Calculated properties

We ran r²SCAN+rVV10 on the reaction W-O + H2 → W-H + H-O of one molecule with one W-O bond in amorphous WO3 network (at a single typical bond 1.83 Å long, where the attacked tungsten has 6 W–O bonds and the leaving oxygen has 2 O–W bonds 112° apart, ahead of the molecule's arrival) (remark: a learned potential made the glass; its cells are open ones, with large voids) and found that its QTAIM charge of the attacked W center is 2.98 e and its leaving O Bader charge is -1.06 e.